Simulation summary

Within PBEsol, ZrAu$_2$Zn [P4/mmm, no. 123] is found to have a mean atomic volume of 17 A^3/atom.

Ba$_2$CaSb$_2$ [P$\bar{3}$m1, no. 164] was studied in vdW-DF-cx (remark: without LO-TO splitting), where its highest optical phonon frequency at Γ equals 133 cm^-1.

Within HSE06, Ag$_5$Sn [C2, no. 5] (-3% (100) biaxial strain) is found to have a mean atomic volume of 18 A^3/atom.

Within PET-MAD-S 1.6 (machine-learned potential), Al$_2$TeSe$_4$ [I4/m, no. 87] is found to have a mean atomic volume of 27 A^3/atom.